HfZrCrN3 (I4mm), (110) surface, 4.5 Å film / DFT-PBE / mean nearest-neighbour distance 2.131 Å / height difference between the highest and lowest nuclei in the film 2.356 Å / smallest interatomic separation 2.108 Å